Computed values

According to r2SCAN meta-GGA, a 2D sheet of Mo₄S₆TeSe has an energy of mixing from Mo2S3Se and Mo2S3Te as such sheets of 2.090 meV/atom.